Within PBEsol, InNaGeO4 (I-4, tetragonal) is found to have a mean atomic volume of 16 Å³ per atom.
Within HSE06, InGa2Al3As4Sb2 (Cm) is found to have a computed E_g^dir of 0.827 eV.
Within PBEsol, Zr4AgZn3 (P4/mmm) (remark: without LO-TO splitting) is found to have a top zone-centre optical mode of 188 cm^-1.
Within r2SCAN, ordered Mg0.25Hg0.75Te0.25Se0.75 (Cm, monoclinic) (remark: without LO-TO splitting) is found to have a top zone-centre optical mode of 277 cm^-1.
Within LDA, δ′-NbN (P63/mmc) (+1% biaxial strain in the (11-20) plane) is found to have a density of states N(E) averaged over approximately E_F ± 0.2 eV of 0.201 states/eV per atom, a Fermi velocity averaged over the Fermi surface of 4.712 10⁵ m/s, an energy relative to the unstrained structure of 4.231 meV atom⁻¹ and an average in-plane stress (σ_xx + σ_yy)/2 (tensile > 0) of 7.082 GPa.
Within rSCAN, ZnPdAgMg (F-43m, cubic) (at the lattice parameters of MgRhPdZn) is found to have a density of states N(E) averaged over approximately E_F ± 0.2 eV of 0.292 states/eV per atom and a Fermi velocity averaged over the Fermi surface of 11.82 10⁵ m/s.
Bi4As2Se3 (P-3m1, trigonal) was studied in PET-MAD-S 1.6+D3(BJ) (machine-learned potential), where its lowest q = 0 optical phonon frequency ν_opt (minus sign if imaginary) equals 21.68 cm^-1.
Within Stillinger-Weber (force field), ordered Cd0.4Hg0.6S0.2Te0.8 (Cm, monoclinic) (uniaxial strain ∥ [010]: -1.6%) is found to have a mean atomic volume of 32 Å³ per atom.
Within HSE06, SnCd3S3Te (R3m, rhombohedral) is found to have a mean atomic volume of 29 Å³ per atom.
IrCoCu2S4 (Pm, monoclinic) was studied in r2SCAN, where its maximum zone-centre phonon frequency ω_max of the modelled cell equals 443.4 cm^-1 and its mixing energy relative to CuIrS2 and CuCoS2 in the P21/m structure equals 9.669 meV atom⁻¹.
In2Rh (P4/mmm, tetragonal) was studied in r2SCAN, where its mean atomic volume equals 21 Å³ per atom.
Within PBEsol, Ti3NbSi8 (Cm) is found to have a polycrystalline longitudinal elastic wave velocity v_l of 8.104 km s⁻¹, a v_t (polycrystal) of 4.959 km s⁻¹ and a θ_D from elastic constants of 674.8 K.
Rb2LiInF6 (Fm-3m) was studied in GLLB-SC, where its computed bandgap equals 9.9 eV.
Within PET-OMAD-S (machine-learned potential), Al3Cu2Y (P6/mmm, hexagonal) is found to have an E_f of -0.5 eV/atom.
MoLaO4 (C2/c, monoclinic) was studied in r2SCAN, where its E_f equals -2.9 eV/atom.
InGaZnO4 (R3m) (-1% biaxial strain in the (0001) plane) was studied in PBEsol, where its mean atomic volume equals 12 Å³ per atom.